Calculated properties

PBEsol on HSE06 geometries run on wurtzite gallium(III) nitride [P6₃mc, No. 186], complex formed by an interstitial lithium atom and a manganese dopant on a gallium site (Liᵢ–Mn_Ga), charge +1, spin 2, about C1 symmetry, nucleus: Mn with 4 N at 1.91 to 2.13 Å and 1 Li at 2.35 Å, part of the defect and with the most spin (remark: transition-metal guests' couplings missed their lab check; the orbital term is left out, and may be large) finished: isotropic hyperfine constant a of ⁵⁵Mn = -65.0 MHz, ⁵⁵Mn dipolar HFC constant (A∥ − A_iso)/2 = 18.3 MHz